Simulation summary

We ran r2SCAN on the iron palladium nitride Fe5PdN4 in P-4m2 and found that its density is 6.39 g/cm³, its cohesive energy is 4.72 eV/atom and its states at Fermi level is 0.434 per eV per atom.

We ran r2SCAN on the rubidium lithium lutetium telluride RbLiLu2Te4 in R-3m and found that its density is 6.18 g/cm³, its energy above competing phases is -10 meV/atom and its cohesive energy is 4.02 eV/atom.

We ran r2SCAN+U on the potassium cobalt oxide K2Co3O5 in Pmmn and found that its density is 4.17 g/cm³ and its energy above competing phases is 93 meV/atom.

We ran r2SCAN on BaPb2F6 in P4mm and found that its density is 6.91 g/cm³, its energy above competing phases is 52 meV/atom and its cohesive energy is 4.49 eV/atom.

When Cl2 N2 Ti1 Zr1 in P21/m (without spin polarization) is calculated with r2SCAN+rVV10, the density is 3.62 g/cm³ and the cohesive energy is 5.85 eV/atom.

We ran PBE on the potassium osmium oxide KOs2O6 in Fm-3m and found that its density is 7.57 g/cm³, its energy above competing phases is 91 meV/atom, its cohesive energy is 5.18 eV/atom and its states at Fermi level is 0.47 per eV per atom.

When BaZnSb2 in Imm2 is calculated with r2SCAN, the density is 6.05 g/cm³, the energy above competing phases is 0 meV/atom, the cohesive energy is 2.91 eV/atom and the states at Fermi level is 0.07 per eV per atom. In experiments on BaZnSb2 (SrZnBi2 type, I4/mmm), the density is 6.12 g/cm³ (single crystal, X-ray density, X-ray diffraction).

When TlTaBr6 in F-43m is calculated with r2SCAN+rVV10, the density is 5.26 g/cm³, the energy above competing phases is 29 meV/atom and the cohesive energy is 3.47 eV/atom.

We ran PBE on yttrium chloride in C2/m and found that its density is 2.25 g/cm³, its energy above competing phases is -892 meV/atom and its cohesive energy is 4.48 eV/atom. Experiment gives it a density of 2.61 g/cm³ (monoclinic, 298 K, X-ray density) and a cohesive energy of 4.64 eV per atom (heats of formation).

We ran r2SCAN on the indium iridium sulfide InIrS3 in R-3 (without spin polarization) and found that its density is 6.93 g/cm³ and its cohesive energy is 4.27 eV/atom.

When rhodium vanadate in I41md is calculated with r2SCAN, the density is 5.96 g/cm³ and the cohesive energy is 5.41 eV/atom.

We ran r2SCAN on the scandium osmium carbide Sc4OsC5 in Pmmm and found that its density is 5.86 g/cm³, its cohesive energy is 6.59 eV/atom and its states at Fermi level is 0.45 per eV per atom.

When the vanadium tungsten gallium boride V2WGaB5 in P-6m2 is calculated with PBE, the density is 7.91 g/cm³, the energy above competing phases is 23 meV/atom, the cohesive energy is 6.45 eV/atom and the states at Fermi level is 0.41 per eV per atom.

We ran r2SCAN on CeMgNi4 intermetallic in F-43m and found that its density is 7.86 g/cm³, its energy above competing phases is -53 meV/atom, its cohesive energy is 4.38 eV/atom and its states at Fermi level is 0.28 per eV per atom.

We ran r2SCAN+rVV10 on the cesium thallium bromide Cs4TlBr5 in R-3m and found that its density is 5.09 g/cm³, its energy above competing phases is 13 meV/atom and its cohesive energy is 3.11 eV/atom.

When F11 P1 Pb2 Sr1 in P1 is calculated with r2SCAN+rVV10, the density is 5.22 g/cm³, the energy above competing phases is 52 meV/atom and the cohesive energy is 4.45 eV/atom.

We ran r2SCAN+rVV10 on the manganese copper antimonide Mn5Cu8Sb in Cmmm and found that its density is 8.03 g/cm³, its cohesive energy is 3.81 eV/atom and its states at Fermi level is 0.42 per eV per atom.

We ran PBE on Cs2PoO3 in P-3 and found that its density is 5.05 g/cm³ and its cohesive energy is 3.50 eV/atom.

We ran r2SCAN on Cs2InBi intermetallic in Ibca and found that its density is 5.02 g/cm³, its energy above competing phases is 75 meV/atom and its cohesive energy is 1.93 eV/atom.

When Cr2F5 in C2/c is calculated with r2SCAN+U, the density is 3.70 g/cm³ and the energy above competing phases is 10 meV/atom.

We ran r2SCAN on monoclinic sodium hexafluoroscandate and found that its density is 2.94 g/cm³ and its cohesive energy is 4.77 eV/atom. Experiment gives it a density of 2.87 g/cm³ (β, X-ray density, X-ray diffraction).

When HfSeS in P-3m1 is calculated with r2SCAN+rVV10, the density is 6.74 g/cm³ and the energy above competing phases is 2 meV/atom.

We ran r2SCAN+rVV10 on Ba1 Cu2 Se4 Si1 in I222 and found that its density is 5.09 g/cm³, its energy above competing phases is 52 meV/atom and its cohesive energy is 4.14 eV/atom. Experimentally, Ba1 Cu2 Se4 Si1 (trigonal) has a density of 5.281 g/cm³ (single crystal, calculated from X-ray cell).

When K2MnSe2 in Ibam is calculated with r2SCAN+rVV10, the density is 3.29 g/cm³, the energy above competing phases is -37 meV/atom and the cohesive energy is 3.43 eV/atom.